{"compound": "TiMnRh4Zn2", "space_group": "P4/mmm, no. 123", "method": "DFT-r2SCAN", "magnitude of e²qQ/h at the Mn site [MHz]": 2.28, "highest Mn NQR frequency [MHz]": 0.674, "main component Vzz of the EFG tensor at Rh [×10²¹ V/m²]": -2.28, "asymmetry parameter η of the Rh EFG tensor": 0.76}
{"compound": "RbCeZn2Cl8", "space_group": "R-3, no. 148", "method": "r2SCAN+U", "enthalpy of formation [eV/atom]": -1.94}
{"compound": "CaAgAl4", "space_group": "Cmcm, no. 63", "method": "DFT-r2SCAN", "main component Vzz of the EFG tensor at Ca [×10²¹ V/m²]": 1.68, "asymmetry parameter η of the Ca EFG tensor": 0.01, "magnitude of e²qQ/h at the Ca site [MHz]": 1.66, "highest Ca NQR frequency [MHz]": 0.355, "main component Vzz of the EFG tensor at Ag [×10²¹ V/m²]": 1.65, "asymmetry parameter η of the Ag EFG tensor": 0.24}
{"compound": "ZrCr3Ge2", "space_group": "P6_3/mmc, no. 194", "method": "DFT-r2SCAN", "main component Vzz of the EFG tensor at Zr [×10²¹ V/m²]": -4.23, "asymmetry parameter η of the Zr EFG tensor": 0.00, "magnitude of e²qQ/h at the Zr site [MHz]": 18.0, "highest Zr NQR frequency [MHz]": 5.40, "main component Vzz of the EFG tensor at Ge [×10²¹ V/m²]": 4.94, "asymmetry parameter η of the Ge EFG tensor": 0.00}
{"compound": "Y3ZrCu4", "space_group": "P4/mmm, no. 123", "method": "DFT-r2SCAN", "minimum zirconium–copper bond distance d_min [Å]": 2.79, "minimum yttrium–copper bond distance d_min [Å]": 2.96}
{"compound": "La2Co7", "space_group": "P6_3/mmc, no. 194", "method": "DFT-r2SCAN", "magnetization [T]": 0.81, "spin polarization ratio at the Fermi level [%]": -67, "observed": "saturation moment per atom 0.733 μB"}
{"compound": "C36H34N2", "space_group": "P-1, no. 2", "method": "r2SCAN+rVV10", "mean Bader atomic volume of carbon [Å^3]": 10.4, "mean Bader atomic volume of hydrogen [Å^3]": 6.8, "mean Bader atomic volume of nitrogen [Å^3]": 11.1}
{"compound": "AgAu6Ga2", "space_group": "Amm2, no. 38", "method": "DFT-r2SCAN", "Drude plasma frequency [eV]": 5.84, "root-mean-square Fermi velocity [×10⁵ m/s]": 8.90, "ρλ [×10⁻¹⁶ Ω m²]": 14.0, "smallest principal plasma frequency [eV]": 5.62, "max. plasma freq. [eV]": 6.08, "best-axis ρλ [×10⁻¹⁶ Ω m²]": 12.8}
{"compound": "ScPd6In5", "space_group": "Cmmm, no. 65", "method": "DFT-r2SCAN", "450 nm reflectance [%]": 49, "550 nm reflectance [%]": 52, "633 nm reflectance [%]": 53, "650 nm reflectance [%]": 54}
{"compound": "BaHf2N3", "space_group": "Immm, no. 71", "method": "DFT-r2SCAN", "remark": "metallic, and in good metals electrons carry most of the heat", "K/G": 1.91, "longitudinal sound velocity [km s⁻¹]": 5.35, "shear wave velocity [km s⁻¹]": 2.97, "vm [km s⁻¹]": 3.31, "θ_Debye [K]": 397, "minimum lattice thermal conductivity κ_min [W/mK]": 1.0}
{"compound": "ScZr3Ir2", "space_group": "Pmc2_1, no. 26", "method": "DFT-r2SCAN", "3d orbital population per Sc atom (occupied states)": 1.8, "barycentre of the filled part of the Sc 3d band referenced to the Fermi energy [eV]": -1.89, "4d orbital population per Zr atom (occupied states)": 3.0, "barycentre of the filled part of the Zr 4d band referenced to the Fermi energy [eV]": -2.29, "5d orbital population per Ir atom (occupied states)": 7.9, "barycentre of the filled part of the Ir 5d band referenced to the Fermi energy [eV]": -3.18}
{"compound": "AgNi2AuO4", "space_group": "P-6m2", "method": "r2SCAN+U", "interband contribution to ε2 at 0.5 eV": 34, "interband contribution to ε2 at 0.75 eV": 7.4, "interband contribution to ε2 at 1 eV": 3.2, "interband contribution to ε2 at 1.25 eV": 5.3, "interband contribution to ε2 at 1.5 eV": 3.5, "interband contribution to ε2 at 2 eV": 4.6}
{"compound": "Hf2Al", "space_group": "I4/mcm, no. 140", "method": "DFT-r2SCAN", "first-neighbor distance r(Al–Al) [Å]": 2.62, "minimum hafnium–aluminum bond distance d_min [Å]": 2.90}
{"compound": "Sr2AgSn3", "space_group": "Pmm2, no. 25", "method": "DFT-r2SCAN", "interband contribution to ε2 at 0.5 eV": 17, "interband contribution to ε2 at 0.75 eV": 18, "interband contribution to ε2 at 1 eV": 11, "interband contribution to ε2 at 1.25 eV": 15, "interband contribution to ε2 at 1.5 eV": 13, "interband contribution to ε2 at 2 eV": 20}
{"compound": "CuRe2(NH3)4O8", "space_group": "P-1, no. 2", "method": "r2SCAN+U+rVV10", "calculated minimum vertical gap between the valence and conduction bands [eV]": 2.93, "calculated energy gap including spin-orbit interaction [eV]": 2.39}
{"compound": "Ca2Pt3CuGe4", "space_group": "P-4m2, no. 115", "method": "DFT-r2SCAN", "mean Bader atomic volume of calcium [Å^3]": 13.6, "mean Bader atomic volume of platinum [Å^3]": 24.9, "mean Bader atomic volume of copper [Å^3]": 15.2, "mean Bader atomic volume of germanium [Å^3]": 17.0}
{"compound": "LaIrAsF", "space_group": "P4/nmm, no. 129", "method": "DFT-r2SCAN", "L*": 73, "CIE a*": 0.00, "b* value": 0.00, "colour coordinate C* (CIELAB)": 0.00}
{"compound": "EuSn2P2", "space_group": "R-3m, no. 166", "method": "DFT-HSE06", "calculated bandgap energy [eV]": 0.00}
{"compound": "C3H4Cl2CuN2S", "space_group": "P2_1/c, no. 14", "method": "r2SCAN+rVV10", "calculated minimum vertical gap between the valence and conduction bands [eV]": 1.51}
{"compound": "Pd12In3Sn", "space_group": "P4/mmm, no. 123", "method": "DFT-r2SCAN", "unscreened intraband plasma energy [eV]": 4.27, "minimum unscreened plasma energy over polarizations [eV]": 3.93, "plasmonic figure of merit −ε′/ε″ at 633 nm": 0.45, "solar absorptivity of the opaque material [%]": 37, "luminous transmittance of a 10 nm thick film [%]": 19, "width of the hyperbolic frequency range [eV]": 0.00}
{"compound": "hexagonal Ta2N", "space_group": "P-31m, no. 162", "method": "DFT-r2SCAN", "unscreened intraband plasma energy [eV]": 4.02, "minimum unscreened plasma energy over polarizations [eV]": 3.28, "lowest plasmon energy ħω_pl [eV]": 21.26, "solar absorptivity of the opaque material [%]": 47, "luminous transmittance of a 10 nm thick film [%]": 20, "width of the hyperbolic frequency range [eV]": 0.00}
{"compound": "C9H16N3O5P", "space_group": "P-1, no. 2", "method": "r2SCAN+rVV10", "conduction-band density-of-states effective mass [m₀]": 11, "Nc at 300 K [per cm³]": 8.9e+20, "energy difference between the first and second conduction bands [eV]": 0.20, "effective mass of holes [m₀]": 28, "hole density-of-states effective mass [m₀]": 15, "effective DOS Nv (T = 300 K) [per cm³]": 1.4e+21}
{"compound": "CeOsGeH2", "space_group": "Cmcm, no. 63", "method": "DFT-r2SCAN", "N(EF) including spin-orbit coupling [per eV per atom]": 0.49}
{"compound": "Ni2Cu5Ga", "space_group": "Pbam, no. 55", "method": "DFT-r2SCAN", "atomic volume [A^3/atom]": 11.4}